1. HfO4Zr [Pc], fluorine on the oxygen site, polar ortho. phase, Hf and Zr (001) planes stacked alternately, O site of coordination number 3, net charge 0, C1 defect symmetry: HSE06 at r2SCAN's lattice d_min(F–Zr) at the defect 2.208 Å